Calculated properties

C₁₅H₁₃Cl₃EuN₃O (P-1) by r2SCAN+rVV10 => local magnetic moment on Eu 6.06 μ_B
CaLaNi₁₇ (R3m) by r²SCAN => local magnetic moment on Ca -0.06 μ_B, local magnetic moment on La -0.12 μ_B